Simulation summary

LAK on r²SCAN geometries run on low-density amorphous InGaZnO4 (5.24 g/cm³), O atom (bonded to 2 In and 2 Zn; 2.44 Å from the defect) at interstitial H (charge -1; as H on metal; nearest metals Zn at 1.8 Å, In at 1.9 Å, Zn at 2.7 Å, Ga at 2.7 Å and In at 2.8 Å) (remark: such values missed their lab check; a learned potential made the glass; usually not the lowest form at this charge; includes a lasting rearrangement of the glass) finished: electric quadrupole coupling constant C_Q of the O-17 nucleus = -1.13 MHz
r²SCAN with semicore states run on a-In–Ga–Zn–O with cation ratio In:Ga:Zn = 2:2:1, O atom (bonded to 1 In, 1 Ga and 1 Zn at 1.82 to 2.13 Å), non-defective cell, melt-quench realization 2 (remark: such values missed their lab check; a learned potential made the glass) finished: electric quadrupole coupling constant C_Q of the O-17 nucleus = 5.33 MHz
HSE06 on r²SCAN geometries run on a-In–Ga–Zn–O with cation ratio In:Ga:Zn = 5:1:6, O atom (bonded to 1 Ga and 3 Zn; 3.87 Å from the defect) at an O vacancy (charge +2; the missing O was bonded to 1 In, 1 Ga and 2 Zn; nearest metals Zn at 2.0 Å, Ga at 2.1 Å, In at 2.3 Å, Zn at 2.8 Å and Zn at 3.0 Å) (remark: such values missed their lab check; a learned potential made the glass) finished: electric quadrupole coupling constant C_Q of the O-17 nucleus = 4.18 MHz
LAK on r²SCAN geometries run on a-In–Ga–Zn–O with cation ratio In:Ga:Zn = 4:2:3, O atom (bonded to 1 In and 3 Zn at 1.93 to 2.14 Å), non-defective cell, melt-quench realization 6 (remark: such values missed their lab check; a learned potential made the glass) finished: electric quadrupole coupling constant C_Q of the O-17 nucleus = -1.72 MHz
r2SCAN run on a-Ga2O3, O atom (bonded to 3 Ga at 1.86 to 1.96 Å) (the higher in coupling of 2 such), non-defective cell, melt-quench realization 3 (remark: such values missed their lab check; a learned potential made the glass) finished: electric quadrupole coupling constant C_Q of the O-17 nucleus = 5.57 MHz, EFG tensor asymmetry = 0.84
LAK on r²SCAN geometries run on amorphous In-Ga-Zn oxide (In:Ga:Zn = 2:1:2), O atom (bonded to 2 In, 1 Ga and 1 Zn; 2.92 Å from the defect) at interstitial H (charge -1; as H on metal; nearest metals Zn at 1.8 Å, In at 1.9 Å, Zn at 2.4 Å, In at 3.3 Å and Zn at 3.4 Å) (remark: such values missed their lab check; a learned potential made the glass; usually not the lowest form at this charge) finished: electric quadrupole coupling constant C_Q of the O-17 nucleus = -1.88 MHz
r2SCAN run on a-In–Ga–Zn–O with cation ratio In:Ga:Zn = 1:2:1, O atom (bonded to 2 Ga and 1 Zn; 3.28 Å from the defect) at an O vacancy (charge 0; the missing O was bonded to 1 In and 2 Ga; nearest metals In at 1.6 Å, Ga at 1.7 Å, Ga at 2.9 Å, In at 3.1 Å and Zn at 3.4 Å) (remark: such values missed their lab check; a learned potential made the glass; includes a lasting rearrangement of the glass; the sign means little, as η is near 1) finished: electric quadrupole coupling constant C_Q of the O-17 nucleus = 5.32 MHz, EFG tensor asymmetry = 0.95
LAK on r²SCAN geometries run on amorphous In-Ga-O with In:Ga = 3:1, O atom (bonded to 2 In and 1 Ga; 2.83 Å from the defect) at an O vacancy holding two H (charge +2; as one H on metal and a hydroxyl; the missing O was bonded to 2 In and 2 Ga; nearest metals Ga at 2.0 Å, In at 2.2 Å, Ga at 2.2 Å, In at 2.7 Å and Ga at 3.4 Å) (remark: such values missed their lab check; a learned potential made the glass) finished: electric quadrupole coupling constant C_Q of the O-17 nucleus = 5.26 MHz
LAK on r²SCAN geometries run on a-In–Ga–Zn–O with cation ratio In:Ga:Zn = 4:1:1, O atom (bonded to 2 In and 1 Ga at 1.82 to 2.34 Å), non-defective cell, melt-quench realization 3 (remark: such values missed their lab check; a learned potential made the glass) finished: electric quadrupole coupling constant C_Q of the O-17 nucleus = -3.57 MHz
HSE06 on r²SCAN geometries run on amorphous In-Zn oxide (In:Zn = 1:3), O atom (bonded to 2 In and 2 Zn; 3.20 Å from the defect) at an O vacancy (charge +2; the missing O was bonded to 2 In and 1 Zn; nearest metals In at 2.3 Å, Zn at 2.3 Å, In at 2.7 Å, Zn at 2.8 Å and Zn at 2.9 Å) (remark: such values missed their lab check; a learned potential made the glass) finished: electric quadrupole coupling constant C_Q of the O-17 nucleus = 2.16 MHz
HSE06 on r²SCAN geometries run on amorphous Ga-Zn-O with Ga:Zn = 1:1, O atom (bonded to 1 Ga and 2 Zn; 3.21 Å from the defect) at interstitial H (charge -1; as H on metal; nearest metals Zn at 1.7 Å, Zn at 1.9 Å, Ga at 2.4 Å, Ga at 3.2 Å and Zn at 3.3 Å) (remark: such values missed their lab check; a learned potential made the glass; usually not the lowest form at this charge) finished: electric quadrupole coupling constant C_Q of the O-17 nucleus = 5.22 MHz
r2SCAN run on amorphous In-Ga-Zn oxide (In:Ga:Zn = 5:1:3), O atom (bonded to 2 In and 1 Ga; 3.14 Å from the defect) at an O vacancy holding one H (charge +1; as H on metal; the missing O was bonded to 3 In and 1 Zn; nearest metals In at 1.9 Å, In at 2.5 Å, In at 2.5 Å, Zn at 2.6 Å and In at 3.3 Å) (remark: such values missed their lab check; a learned potential made the glass; includes a lasting rearrangement of the glass) finished: electric quadrupole coupling constant C_Q of the O-17 nucleus = 5.08 MHz, EFG tensor asymmetry = 0.79